vanadium aluminum chloride VAl₂Cl₈ (C2/c), neutral vanadium on the Al site, 44 atoms per supercell / rVV10 / total spin magnetic moment of the cell 14 μB / maximum atom-resolved spin moment 2.551 μB
magnesium metagermanate ilmenite, Co_{Mg} defect, 1 of 8 replaced / PBEsol+U / total spin magnetic moment of the cell 3 μB / maximum atom-resolved spin moment 2.704 μB
zinc nitride ZnN₆ (C2), Au_{Zn} defect, with 12.5% gold / LDA / total spin magnetic moment of the cell 1 μB / maximum atom-resolved spin moment 0.360 μB
C₂N₂NiS₂ (C2/m), neutral Cᵢ defect, 42 atoms per supercell / rVV10 / total spin magnetic moment of the cell 10 μB / maximum atom-resolved spin moment 1.339 μB
Ba₅SSe₄ (Immm), P_{Se} defect (site 2 of 2), 1 of 20 replaced / optB88-vdW / total spin magnetic moment of the cell 1 μB / maximum atom-resolved spin moment 0.638 μB
strontium chromium niobium oxide Sr₂CrNbO₆ (C2/m), neutral Oᵢ defect, 30 atoms per supercell / WC (remark: not the ground state) / total spin magnetic moment of the cell 9 μB / maximum atom-resolved spin moment 2.546 μB
rocksalt cadmium sulfide (Fm3̄m), Sb_{Cd} defect, with 25% antimony / LDA (VWN) (remark: doubtful) / total spin magnetic moment of the cell 0.000 μB / maximum atom-resolved spin moment 0.000 μB
SrZrAs2O8 (C2/m), Si substituting for As, 1 in 6 / r2SCAN / total spin magnetic moment of the cell 1 μB / maximum atom-resolved spin moment 0.650 μB
Br₂Cl₂W (Immm), neutral V_{Br} defect (site 1 of 2), 30 atoms per supercell / LDA (remark: doubtful) / total spin magnetic moment of the cell 0.017 μB / maximum atom-resolved spin moment 0.002 μB
YBiO3 (R3c), Br substituting for O, 8.33% Br / PBEsol / total spin magnetic moment of the cell 1 μB / maximum atom-resolved spin moment 0.263 μB
Al₂As₃In₄P₃ (P3m1), neutral In_{P} defect (site 1 of 3), 48 atoms per supercell / PBEsol+D3(BJ) (remark: doubtful) / total spin magnetic moment of the cell 0.214 μB / maximum atom-resolved spin moment 0.057 μB
Mg-Ti-Cu compound MgTiCu₄ (P4/mmm), neutral V_{Cu} defect (14-fold site), 24 atoms per supercell / MS1 (remark: doubtful) / total spin magnetic moment of the cell 3.379 μB
wolframite-type ScTaO4 (P2/c), Ga substituting for Ta, 1 in 4 / AK13 / total spin magnetic moment of the cell 2 μB / maximum atom-resolved spin moment 0.726 μB
hexagonal GST-147, Ni_{Ge} defect, 1 of 4 replaced / LDA / total spin magnetic moment of the cell 1.999 μB / maximum atom-resolved spin moment 0.971 μB
CaPdF5 (C2/c), O substituting for F (site 1 of 3), 5% O / r2SCAN (remark: doubtful: a missing or small moment may come from starting with too little spin, or none) / total spin magnetic moment of the cell 1 μB / maximum atom-resolved spin moment 0.659 μB
Mg2Si (Fm-3m), Nb substituting for Mg, 2.5% Nb / r2SCAN (remark: doubtful: the moment doesn't fit the electron count, so bands are partly filled on this k-mesh) / total spin magnetic moment of the cell 2 μB / maximum atom-resolved spin moment 1.049 μB
As2Se3 (C2/m), Ti substituting for As (6-fold site), 12.5% Ti / rVV10 (remark: doubtful) / total spin magnetic moment of the cell 0.138 μB / maximum atom-resolved spin moment 0.123 μB
Se₄Sr₅Te (I4/m), Sb_{Se} defect, 1 of 16 replaced / r2SCAN / total spin magnetic moment of the cell 1 μB / maximum atom-resolved spin moment 0.521 μB
As₂GeTe₄ (R3̄m), Mn_{Ge} defect, 1 of 4 replaced / LDA / total spin magnetic moment of the cell 5 μB / maximum atom-resolved spin moment 3.862 μB
thortveitite (scandium disilicate) (C2/m), Ir_{Si} defect, 1 of 8 replaced / r2SCAN / total spin magnetic moment of the cell 1 μB / maximum atom-resolved spin moment 0.464 μB
lithium thiophosphate (Pmn2₁), N_{S} defect (site 2 of 3), 1 of 16 replaced / rMS-RPBEl / total spin magnetic moment of the cell 0.997 μB / maximum atom-resolved spin moment 0.469 μB
rocksalt gallium nitride, Mo_{Ga} defect, 1 of 27 replaced / r²SCAN+D3(BJ) / total spin magnetic moment of the cell 3 μB / maximum atom-resolved spin moment 1.905 μB
Ga₂InSe₂Te (P3m1), neutral V_{Ga} defect (next to 1 In and 3 Se), 48 atoms per supercell / LDA (remark: doubtful) / total spin magnetic moment of the cell 0.000 μB / maximum atom-resolved spin moment 0.000 μB
Cu2HgSnTe4 (I-42m), Re substituting for Hg, 1 in 4 / r2SCAN (remark: doubtful: the moment doesn't fit the electron count, so bands are partly filled on this k-mesh) / total spin magnetic moment of the cell 0.630 μB / maximum atom-resolved spin moment 0.384 μB
Cs2Zn3S4 (Ibam), Ga substituting for Zn (site 2 of 2), 1 in 12 / PBEsol / total spin magnetic moment of the cell 1 μB / maximum atom-resolved spin moment 0.241 μB
ScBi2S4Br (C2/m), neutral S-on-Bi antisite, 48-atom cell / PBEsol (remark: doubtful: it relaxed to a cell whose proportions differ from the given one's by over 8%) / total spin magnetic moment of the cell 1 μB / maximum atom-resolved spin moment 0.212 μB
iodosyl trifluoride (P2₁2₁2₁), Sn_{I} defect, with 12.5% tin / LDA / total spin magnetic moment of the cell 1 μB / maximum atom-resolved spin moment 0.263 μB
orthorhombic europium(III) fluoride, Ti_{Eu} defect, with 12.5% titanium / r2SCAN (remark: doubtful: the cell isn't fully relaxed) / total spin magnetic moment of the cell 43 μB / maximum atom-resolved spin moment 6.137 μB
potassium strontium thorium selenide K₂SrThSe₄ (P2/m), Cl_{Se} defect (next to 3 K, 2 Sr and 1 Th), 1 of 16 replaced / r2SCAN (remark: doubtful: the moment doesn't fit the electron count, so bands are partly filled on this k-mesh) / total spin magnetic moment of the cell 0.833 μB / maximum atom-resolved spin moment 0.087 μB
alpha-lithium oxide, Pd_{Li} defect, 1 of 32 replaced / PBEsol / total spin magnetic moment of the cell 1 μB / maximum atom-resolved spin moment 0.565 μB
mercury zinc sulfide HgZn₅S₆ (P3m1), P_{S} defect (site 5 of 6), 1 of 24 replaced / HSE06 (remark: doubtful) / total spin magnetic moment of the cell 0.000 μB / maximum atom-resolved spin moment 0.000 μB
lanthanum bismuth iron oxide LaBi₃Fe₄O₁₂ (Pm), neutral Fe_{Bi} defect (site 2 of 3), 40 atoms per supercell / r2SCAN / total spin magnetic moment of the cell 45 μB / maximum atom-resolved spin moment 4.057 μB